Computed values

Q: What does r2SCAN meta-GGA give for rhombohedral CoIrZr$_2$ [No. 166] (+0.75% shear, axes [110] and [001])?
A: The density of electronic states g(E) within roughly 0.4 eV on either side of the Fermi level is 0.491 states/eV per atom and the largest local spin magnetic moment μ$_{spin}$ is 1.603 Bohr magnetons.

Task: estimate the v2-sregTM result for monoclinic In$_4$AgCo$_2$Ti$_4$ [No. 10] (ε$_{biax}$ = +2.4% in the (001) plane) (remark: doubtful: the average over energy may be far from the value at the Fermi level itself, and can even change the other way).
Answer: density of electronic states g(E) within roughly 0.4 eV on either side of the Fermi level 0.705 states/eV per atom

Task: estimate the r2SCAN meta-GGA result for rhombohedral VMn$_3$Ag$_3$S$_8$ [No. 166] (ε$_{biax}$ = +0.75% in the (0001) plane).
Answer: density of electronic states g(E) within roughly 0.4 eV on either side of the Fermi level 0.324 states/eV per atom, electron spin polarization in an energy window around E$_F$ 97.21 % and largest local spin magnetic moment μ$_{spin}$ 3.708 Bohr magnetons

Q: What does DFT (PBEsol) give for CaAgZnSi2 [F222] (I-4m2 order)?
A: The density of electronic states g(E) within roughly 0.4 eV on either side of the Fermi level is 0.205 states/eV per atom.

Task: estimate the DFT (PBEsol) result for cubic Fe$_{13}$Ge$_3$ [No. 221].
Answer: density of electronic states g(E) within roughly 0.4 eV on either side of the Fermi level 0.976 states/eV per atom, electron spin polarization in an energy window around E$_F$ -1.19 % and largest local spin magnetic moment μ$_{spin}$ 2.478 Bohr magnetons

Task: estimate the v2-sregTM result for monoclinic SnMo$_2$ZrSe$_8$ [No. 10] (under an applied pressure of 1 GPa).
Answer: density of electronic states g(E) within roughly 0.4 eV on either side of the Fermi level 0.435 states/eV per atom

Task: estimate the r2SCAN meta-GGA result for Ba3Sr3Pb2SbGe3 [C2] (+2% biaxial strain in the (010) plane).
Answer: density of electronic states g(E) within roughly 0.4 eV on either side of the Fermi level 0.509 states/eV per atom, energy relative to the unstrained structure 6.024 meV per atom and mean in-plane stress (negative in compression) 1.300 GPa

Task: estimate the DFT-LDA result for trigonal PtFeF$_6$ [No. 163] (FM state).
Answer: density of electronic states g(E) within roughly 0.4 eV on either side of the Fermi level 0.431 states/eV per atom, electron spin polarization in an energy window around E$_F$ -94.25 % and largest local spin magnetic moment μ$_{spin}$ 3.766 Bohr magnetons

Q: What does DFT-LDA give for Hf4Se7Te [P3m1] (on the lattice of Pt4Se7Te) (remark: doubtful: it relaxed to a cell whose proportions differ from the given one's by over 8%)?
A: The density of electronic states g(E) within roughly 0.4 eV on either side of the Fermi level is 0.274 states/eV per atom.

Q: What does DFT (PBEsol) give for hexagonal Cr$_6$ZrGe$_6$ [No. 191] (-2.25% [0001] uniaxial strain, lateral dimensions fixed)?
A: The density of electronic states g(E) within roughly 0.4 eV on either side of the Fermi level is 0.839 states/eV per atom, the energy relative to the unstrained structure is 9.623 meV per atom and the uniaxial tensile stress (negative in compression) is -10.25 GPa.

Task: estimate the SCAN+rVV10 result for trigonal ordered Hf$_{0.5}$Zr$_{0.5}$Fe$_2$ [No. 164].
Answer: density of electronic states g(E) within roughly 0.4 eV on either side of the Fermi level 0.591 states/eV per atom, electron spin polarization in an energy window around E$_F$ -10.80 % and largest local spin magnetic moment μ$_{spin}$ 2.497 Bohr magnetons

Q: What does r2SCAN meta-GGA give for tetragonal ordered IrRhZnAl$_{0.75}$Ga$_{0.25}$ [No. 111] (remark: doubtful)?
A: The density of electronic states g(E) within roughly 0.4 eV on either side of the Fermi level is 0.275 states/eV per atom.

Q: What does r²SCAN+rVV10 give for rhombohedral Au$_2$Co$_7$Y$_3$ [No. 166]?
A: The density of electronic states g(E) within roughly 0.4 eV on either side of the Fermi level is 0.790 states/eV per atom, the electron spin polarization in an energy window around E$_F$ is -50.39 % and the largest local spin magnetic moment μ$_{spin}$ is 1.726 Bohr magnetons.

Q: What does WC give for cubic Ir$_3$Fe [No. 221] (uniaxial strain ε = +1.6% along [001])?
A: The density of electronic states g(E) within roughly 0.4 eV on either side of the Fermi level is 1.097 states/eV per atom and the largest local spin magnetic moment μ$_{spin}$ is 2.246 Bohr magnetons.

Q: What does OFR2 give for Ru2CuAl6 [C2/c] (-0.5% uniaxial strain along [010])?
A: The density of electronic states g(E) within roughly 0.4 eV on either side of the Fermi level is 0.474 states/eV per atom.

Q: What does rev-vdW-DF2 give for trigonal NbTi$_3$Se$_8$ [No. 164]?
A: The density of electronic states g(E) within roughly 0.4 eV on either side of the Fermi level is 0.440 states/eV per atom.